First-principles data

According to HISS+SOC, Y₃Sb₂Se (P3̄m1) has a density of electronic states g(E) within roughly 0.2 eV on either side of the Fermi level of 0.263 states/eV per atom.